First-principles data

| Formula | Space group | System | Method | Surface energy γ [J/m2] |
|---|---|---|---|---|
| (10-10)-oriented TaIrAl surface | P-62m | 6.4 Å thick film | PET-MAD-S 1.6 (machine-learned potential) | 2.58 |